{"formula": "TaN (tantalum nitride)", "sg": "P-62m", "case": "(10-10) face, 7.6 Å thick", "xc": "PET-OMat-S (machine-learned potential)", "surface energy [J/m2]": 2.1}
{"formula": "CuO (cupric oxide)", "sg": "P42/mmc", "case": "(1 0 1) face, 12.6 Å thick", "xc": "r2SCAN", "remark": "doubtful: it includes the strain energy of another functional's geometry", "surface energy [J/m2]": 0.8}
{"formula": "GeSiO4 (0 0 1)", "sg": "P2/c", "case": "9.3 Å thick", "xc": "RPBE", "remark": "doubtful: it includes the strain energy of another functional's geometry", "surface energy [J/m2]": 0.8}
{"formula": "CoNiGeSi (1 0 0)", "sg": "P21", "case": "9.0 Å thick", "xc": "revPBE", "remark": "doubtful: it includes the strain energy of another functional's geometry", "surface energy [J/m2]": 0.7}
{"formula": "VGeSn (0 1 0)", "sg": "Fdd2", "case": "4.5 Å thick", "xc": "r2SCAN", "remark": "doubtful: it includes the strain energy of another functional's geometry", "surface energy [J/m2]": 1.0}
{"formula": "Ga2Al2As3Sb (11-20)", "sg": "R3m", "case": "4.2 Å thick", "xc": "PET-OMat-S (machine-learned potential)", "surface energy [J/m2]": 0.4}
{"formula": "Mg3Sn", "sg": "Pm-3m", "case": "(111) surface, 5.1 Å film", "xc": "PBEsol", "remark": "doubtful: the k-mesh, or the interpolation on it, may be too coarse", "surface energy [J/m2]": 0.7}
{"formula": "B1 hafnium nitride (1 1 0)", "case": "9.6 Å thick", "xc": "SevenNet-0 (machine-learned potential)", "surface energy [J/m2]": 2.1}
{"formula": "FeNiSi2 (iron nickel silicide)", "sg": "P21", "case": "(1 0 0) face, 8.9 Å thick", "xc": "PET-OMat-S (machine-learned potential)", "surface energy [J/m2]": 1.6}
{"formula": "WMoSi4 (tungsten molybdenum silicide)", "sg": "Cmmm", "case": "(0 1 0) face, 11.7 Å thick", "xc": "PBEsol", "remark": "doubtful: it includes the strain energy of another functional's geometry", "surface energy [J/m2]": 2.8}
{"formula": "SnS2 (tin disulfide)", "sg": "I-42d", "case": "(1 1 0) face, 10.2 Å thick", "xc": "PBE", "remark": "doubtful: it includes the strain energy of another functional's geometry", "surface energy [J/m2]": 0.5}
{"formula": "Be3ZnSTeSe2 (0 1 0)", "sg": "Cm", "case": "15.2 Å thick", "xc": "MACE-MPA-0 (machine-learned potential)", "surface energy [J/m2]": 0.5}
{"formula": "Ga3AsSb2 (1 0 0)", "sg": "I-4m2", "case": "6.3 Å thick", "xc": "PET-OMAD-S (machine-learned potential)", "surface energy [J/m2]": 0.5}
{"formula": "Co-Pt-Cu compound Co2PtCu", "sg": "Pmmm", "case": "(1 1 0) face, 8.4 Å thick", "xc": "PBEsol", "surface energy [J/m2]": 2.0}
{"formula": "MnP-type nickel monosilicide (0 0 1)", "sg": "Pnma", "case": "8.4 Å thick", "xc": "r2SCAN", "remark": "doubtful: it includes the strain energy of another functional's geometry", "surface energy [J/m2]": 2.1}
{"formula": "Mn-Ir-Au compound Mn2IrAu", "sg": "P4/mmm", "case": "(1 1 0) face, 5.9 Å thick", "xc": "PBE", "remark": "not the ground state; doubtful: it includes the strain energy of another functional's geometry", "surface energy [J/m2]": 1.9}
{"formula": "NiAs-type zirconium monotelluride (11-20)", "sg": "P63/mmc", "case": "5.6 Å thick", "xc": "PBE", "surface energy [J/m2]": 0.8}
{"formula": "Co-Cu compound CoCu3", "sg": "Pm-3m", "case": "(1 1 1) face, 6.1 Å thick", "xc": "SevenNet-0 (machine-learned potential)", "surface energy [J/m2]": 1.5}
{"formula": "B2 IrAl", "sg": "Pm-3m", "case": "(110) surface, 10.5 Å film", "xc": "MACE-MPA-0 (machine-learned potential)", "surface energy [J/m2]": 1.9}
{"formula": "LiMoC2 (lithium molybdenum carbide)", "sg": "R-3m", "case": "(11-20) face, 9.2 Å thick", "xc": "PBEsol", "surface energy [J/m2]": 1.3}
{"formula": "In", "sg": "Im-3m", "case": "(111) surface, 6.6 Å film", "experiment": "In (I4/mmm): mean surface energy = 0.63 J/m² (generally measured just below the melting point)", "xc": "r2SCAN", "remark": "doubtful: it includes the strain energy of another functional's geometry", "surface energy [J/m2]": 0.4}
{"formula": "Ni-Cu-Al compound NiCuAl3", "sg": "P-3m1", "case": "(11-20) face, 6.1 Å thick", "xc": "SevenNet-l3i5 (machine-learned potential)", "surface energy [J/m2]": 1.3}
{"formula": "HgZnSSe (11-20)", "sg": "P3m1", "case": "4.1 Å thick", "xc": "r2SCAN", "surface energy [J/m2]": 0.2}
{"formula": "SnO2 (tin dioxide)", "sg": "P3121", "case": "(0001) face, 10.4 Å thick", "xc": "MACE-MPA-0 (machine-learned potential)", "surface energy [J/m2]": 0.4}